compound  functional  ΔG_seg (bulk → GB) [eV]  strongest segregation energy [eV]  lattice volume expansion per solute atom [Å³]
Mn-doped Cu at 750 K  r2SCAN  -0.238  -0.346  3.48
Te-doped Cu at 450 K  r2SCAN  -1.01  -1.24  13.4
Ru-doped Cu at 750 K  r2SCAN  -0.178  -0.251  3.06
H in Al at 700 K  r2SCAN  -0.195  -0.359  4.23
Zn-doped Cu at 650 K  r2SCAN  -0.135  -0.183  1.91
Be-doped Al at 600 K  r2SCAN  -0.354  -0.645  -6.40
B-doped Cu at 750 K  r2SCAN  -1.40  -1.69  10.3
C in Cu at 850 K  r2SCAN  -0.702  -0.960  9.58
Bi-doped Cu at 550 K  r2SCAN  -1.05  -1.52  16.3
Be-doped Cu at 600 K  r2SCAN  -0.409  -0.595  -2.80
Pd-doped Ag at 550 K  r2SCAN  -0.017  -0.025  -3.04
Mn-doped Ni at 600 K  r2SCAN  -0.209  -0.283  2.66